Calculations on a Ga atom (bonded to 4 O; 3.22 Å from the defect) at an O vacancy (charge 0; the missing O was bonded to 2 In and 1 Zn; nearest metals In at 1.6 Å, In at 1.7 Å, Zn at 2.2 Å, Ga at 3.2 Å and Zn at 3.3 Å) in amorphous InGaZnO4 of low density (5.24 g/cm³) with HSE06 on r2SCAN geometries (remark: such values missed their lab check; a learned potential made the glass) yield a ⁷¹Ga C_Q of 26.9 MHz.
Calculations on a Ga atom (bonded to 4 O at 1.84 to 1.91 Å) in amorphous In-Ga-Zn-O (In:Ga:Zn = 3:1:2) (no defects, quench #2) with HSE06 on r2SCAN geometries (remark: such values missed their lab check; a learned potential made the glass) yield a ⁷¹Ga C_Q of 29.1 MHz.
Calculations on a Ga atom (bonded to 4 O; 3.52 Å from the defect) at an O vacancy holding one H (charge -1; as H on metal; the missing O was bonded to 3 Ga; nearest metals Ga at 1.3 Å, Ga at 2.0 Å, Ga at 2.4 Å, Ga at 3.0 Å and Ga at 3.5 Å) in a-GaZnO (Ga:Zn = 5:1) with r2SCAN meta-GGA (remark: such values missed their lab check; a learned potential made the glass; metals trap two of the electrons, and in HSE06 such forms are almost never as stable as charge +1) yield a ⁷¹Ga C_Q of -15.7 MHz and a η$_{Q}$ of 0.20.
With r2SCAN meta-GGA, we obtain for a Ga atom (bonded to 4 O at 1.78 to 1.97 Å) in a-GaZnO (Ga:Zn = 1:5) (no defects, quench #1) (remark: such values missed their lab check; a learned potential made the glass) a ⁷¹Ga C_Q of 26.7 MHz and a η$_{Q}$ of 0.34.
Calculations on a Ga atom (bonded to 4 O; 3.20 Å from the defect) at an O vacancy holding one H (charge -1; as H on metal; the missing O was bonded to 2 In, 1 Ga and 1 Zn; nearest metals In at 2.1 Å, Zn at 2.1 Å, Ga at 2.1 Å, In at 2.2 Å and Zn at 3.3 Å) in amorphous In-Ga-Zn oxide (In:Ga:Zn = 2:1:3) with r2SCAN meta-GGA (remark: such values missed their lab check; a learned potential made the glass; metals trap two of the electrons, and in HSE06 such forms are almost never as stable as charge +1; includes a lasting rearrangement of the glass; the sign means little, as η is near 1) yield a ⁷¹Ga C_Q of -8.8 MHz and a η$_{Q}$ of 0.94.
Calculations on a Ga atom (neighbours O at 1.80, 1.93, 2.11 and 2.23 Å; H at 1.56 Å; nearest metal Ga at 2.89 Å; 1.56 Å from the defect) at interstitial H (charge -1; as H on metal; nearest metals Ga at 1.6 Å, Ga at 2.0 Å, Ga at 2.4 Å, In at 3.1 Å and Ga at 3.2 Å) in a-InGaO (In:Ga = 1:5) with LAK on r2SCAN geometries (remark: such values missed their lab check; a learned potential made the glass; usually not the lowest form at this charge) yield a ⁷¹Ga C_Q of -34.4 MHz and a η$_{Q}$ of 0.87.
With LAK on r2SCAN geometries, we obtain for a Ga atom (bonded to 4 O at 1.83 to 1.91 Å) in amorphous In-Ga-Zn-O (In:Ga:Zn = 1:3:2) (no defects, quench #5) (remark: such values missed their lab check; a learned potential made the glass; the sign means little, as η is near 1) a ⁷¹Ga C_Q of -11.3 MHz.
Calculations on a Ga atom (bonded to 4 O at 1.84 to 1.89 Å) in amorphous In-Ga-Zn-O (In:Ga:Zn = 2:2:1) (no defects, quench #8) with HSE06 on r2SCAN geometries (remark: such values missed their lab check; a learned potential made the glass; the sign means little, as η is near 1) yield a ⁷¹Ga C_Q of 16.3 MHz.
With HSE06 on r2SCAN geometries, we obtain for a Ga atom (neighbours O at 1.83, 1.87, 1.88 and 1.92 Å; nearest metal Ga at 2.73 Å; 2.25 Å from the defect) at an O vacancy (charge +2; the missing O was bonded to 2 Ga and 1 Zn; nearest metals Zn at 2.0 Å, Ga at 2.2 Å, Ga at 2.3 Å, Ga at 2.5 Å and Ga at 3.3 Å) in amorphous In-Ga-Zn-O (In:Ga:Zn = 2:1:1) (remark: such values missed their lab check; a learned potential made the glass) a ⁷¹Ga C_Q of 40.7 MHz and a η$_{Q}$ of 0.28.
With HSE06 on r2SCAN geometries, we obtain for a Ga atom (neighbours O at 1.80, 1.83, 1.86 and 2.10 Å; nearest metal In at 2.92 Å; 3.09 Å from the defect) at an O vacancy (charge +2; the missing O was bonded to 2 In and 1 Ga; nearest metals In at 2.5 Å, In at 2.6 Å, Ga at 2.9 Å, Ga at 3.1 Å and In at 3.5 Å) in a-InGaO (In:Ga = 3:1) (remark: such values missed their lab check; a learned potential made the glass) a ⁷¹Ga C_Q of 31.6 MHz and a η$_{Q}$ of 0.51.
Calculations on a Ga atom (bonded to 4 O; 2.35 Å from the defect) at interstitial H (charge -1; as a hydroxyl; nearest metals Ga at 2.4 Å, Ga at 2.5 Å, In at 2.7 Å, In at 2.7 Å and Ga at 2.7 Å) in amorphous In-Ga oxide (In:Ga = 1:1) with HSE06 on r2SCAN geometries (remark: such values missed their lab check; a learned potential made the glass; metals trap two of the electrons, and in HSE06 such forms are almost never as stable as charge +1; includes a lasting rearrangement of the glass) yield a ⁷¹Ga C_Q of 26.9 MHz.
Calculations on a Ga atom (bonded to 4 O; 3.93 Å from the defect) at an O vacancy (charge +2; the missing O was bonded to 1 In, 2 Ga and 1 Zn; nearest metals Ga at 1.9 Å, Ga at 2.2 Å, Zn at 2.3 Å, In at 2.7 Å and Ga at 3.0 Å) in amorphous In-Ga-Zn oxide (In:Ga:Zn = 2:3:1) with r2SCAN meta-GGA (remark: such values missed their lab check; a learned potential made the glass) yield a ⁷¹Ga C_Q of 13.7 MHz and a η$_{Q}$ of 0.44.
Calculations on a Ga atom (bonded to 4 O; 3.34 Å from the defect) at an O vacancy (charge +2; the missing O was bonded to 1 In and 2 Ga; nearest metals In at 1.8 Å, Ga at 2.1 Å, Ga at 2.9 Å, Zn at 3.2 Å and Ga at 3.3 Å) in amorphous In-Ga-Zn-O (In:Ga:Zn = 1:2:1) with r2SCAN meta-GGA (remark: such values missed their lab check; a learned potential made the glass) yield a ⁷¹Ga C_Q of 26.9 MHz and a η$_{Q}$ of 0.30.
With r2SCAN meta-GGA, we obtain for a Ga atom (bonded to 3 O and 1 H; to 4 O without the defect; 1.64 Å from the defect) at an O vacancy holding two H (charge +2; as one H on metal and a hydroxyl; the missing O was bonded to 2 Ga and 1 Zn; nearest metals Ga at 1.7 Å, Ga at 2.1 Å, Zn at 2.2 Å, Zn at 3.3 Å and Zn at 3.5 Å) in a-GaZnO (Ga:Zn = 1:1) (remark: such values missed their lab check; a learned potential made the glass) a ⁷¹Ga C_Q of 18.2 MHz and a η$_{Q}$ of 0.88.
Calculations on a Ga atom (bonded to 4 O; 3.49 Å from the defect) at an O vacancy holding one H (charge -1; as H on metal; the missing O was bonded to 2 Ga and 1 Zn; nearest metals Ga at 1.3 Å, Ga at 2.0 Å, Zn at 2.1 Å, Ga at 3.1 Å and Ga at 3.3 Å) in a-GaZnO (Ga:Zn = 2:1) with HSE06 on r2SCAN geometries (remark: such values missed their lab check; a learned potential made the glass; metals trap two of the electrons, and in HSE06 such forms are almost never as stable as charge +1) yield a ⁷¹Ga C_Q of -10.3 MHz.
With LAK on r2SCAN geometries, we obtain for a Ga atom (bonded to 4 O; 3.77 Å from the defect) at an O vacancy (charge +2; the missing O was bonded to 3 Ga; nearest metals Ga at 1.7 Å, Ga at 2.0 Å, Ga at 2.0 Å, Ga at 3.0 Å and Ga at 3.5 Å) in glassy Ga$_{2}$O$_{3}$ (remark: such values missed their lab check; a learned potential made the glass; includes a lasting rearrangement of the glass; the sign means little, as η is near 1) a ⁷¹Ga C_Q of 2.7 MHz.